At the SevenNet-l3i5 (machine-learned potential) level, Ti6CSe2 (C2/m) (-3.6% biaxial strain in the (001) plane) shows an E_strain of 21.75 meV atom⁻¹ and a mean in-plane stress (negative in compression) of -6.361 GPa.
At the r2SCAN level, Zr2MoC2 (P-6m2, No. 187) (fixed Ti2MoC2 cell) shows a calculated bandgap energy of 0.00 eV.
At the HLE16 level, C5H5ClIP (P2_1/m, No. 11) (remark: doubtful) shows an effective mass of electrons of 4.80 m₀.
At the vdW-DF2 level, Hf3Te2 (I4/mmm, No. 139) shows an atomic volume of 28.0 Å^3/atom.